SnGe₃Si₂N₈ [Pm, no. 6], +0.8% strain applied along the [100] axis by mBJ (remark: doubtful) => hole mass (harmonic mean over directions) 2.056 m_e